Computed values

At the r2SCAN+rVV10 level, Cs2TiNbSe6 (Cm) shows a Se p contribution to the DOS at the Fermi level of 95 %.
According to r²SCAN, Ce2CoGe6 (Amm2) has a formation energy from the elements of -0.5 eV per atom.
According to r²SCAN, NaFeS2 (R3) has a density ρ of 2.25 g/cc, an energy relative to the most stable decomposition products of 67 meV/atom and a crystal binding energy relative to isolated atoms of 3.75 eV per atom.
According to r²SCAN, Na2SrNiF6 (Pc) has a formation energy from the elements of -3.1 eV per atom.
According to r²SCAN, TlIn2GaTe4 (I222) has a volume of 33 Å³ per atom.
At the GGA-PBE level, MnVF6 (R-3) shows a density ρ of 3.17 g/cc, an energy relative to the most stable decomposition products of -19 meV/atom and a crystal binding energy relative to isolated atoms of 4.71 eV per atom.
According to r2SCAN+U, MnCrF6 (P-1) has a density ρ of 3.86 g/cc and an energy relative to the most stable decomposition products of 24 meV/atom.
According to HSE06, CuFeGe2N4 (Pc) has a maximum local magnetic moment of 3.75 μ_B, a magnetic polarization J of 0.00 T and an E(lowest non-FM order) − E(FM) of -4 meV per magnetic atom.
According to HSE06, MnAl2Te4 (I-42m) has a computed direct band gap of 2.08 eV.
According to GGA-PBE, MgBe2F6 (C2) has a density ρ of 2.01 g/cc, an energy relative to the most stable decomposition products of 33 meV/atom and a crystal binding energy relative to isolated atoms of 5.08 eV per atom.
According to HSE06, cadmium metavanadate (Cmce) has a computed direct band gap of 4.26 eV.
According to GGA-PBE, minrecordite (CaZn(CO3)2) has a computed direct band gap of 4.89 eV.